Computed values

transition-state theory on HSE06-D3(BJ)//r²SCAN+rVV10 with a CCSD(T) cluster correction predicts that the reaction O-BMe2* + NH3 → O-BMe(NH2)* + CH4 (co-reactant's ligand exchange; following O-H* + BMe3 → O-BMe2* + CH4; the grafted B is bonded to one O of the surface) on α-cristobalite SiO2(101) with 4.9 single silanols per nm² (1.63 nm² cell) (remark: r2SCAN+rVV10 missed its lab check on barriers) has a base-10 logarithm of the forward reaction rate (s⁻¹ per vacant site) for the gaseous reactant at 1 Torr and 100 °C of -12.4, a base-10 logarithm of the forward reaction rate (s⁻¹ per vacant site) for the gaseous reactant at 1 Torr and 200 °C of -9.9, a base-10 logarithm of the forward reaction rate (s⁻¹ per vacant site) for the gaseous reactant at 1 Torr and 300 °C of -8.3, a base-10 logarithm of the forward reaction rate (s⁻¹ per vacant site) for the gaseous reactant at 1 Torr and 400 °C of -7.2, a common logarithm of the rate coefficient in s⁻¹ for reaction from the adsorbed state at T = 100 °C of -12.1 and a common logarithm of the rate coefficient in s⁻¹ for reaction from the adsorbed state at T = 200 °C of -7.1.